DFT results

Calculations on Li₂NbPO₆ (R3, #146) with SevenNet-l3i5 (machine-learned potential) yield an enthalpy of formation of -2.19 eV atom⁻¹.
Calculations on TlGa3AlAs5 (R3m) with WC (remark: doubtful: it includes the strain energy of another functional's geometry) yield an enthalpy of formation of -0.21 eV atom⁻¹.
With PBEsol, we obtain for ordered PbSn₀.₇₅Ge₀.₂₅ (P-43m, #215) an enthalpy of formation of 0.20 eV atom⁻¹.
Calculations on AgAlSSe (R3m, #160) with PBEsol (remark: doubtful: it includes the strain energy of another functional's geometry) yield an enthalpy of formation of -0.52 eV atom⁻¹.